First-principles data

| formula | case | method | remark | Rh-H bond distance [angstrom] | shortest Rh-Rh bond distance [angstrom] | longest Rh–Rh bond length [angstrom] | rhodium–carbon bond distance to the adsorbate [angstrom] |
|---|---|---|---|---|---|---|---|
| clean (111) surface of rhodium | surface Rh atom (bonded to H and 9 Rh, and to C of the adsorbate; 0.1 Å above the adsorbate-free surface's top heavy atom) beside reacted CH2 (split into CH (on Rh) and H (on Rh)), areal coverage of 1.01 per square nanometer | r2SCAN+rVV10 | other products may be lower | 1.84 | 2.66 | 2.77 | 1.97 |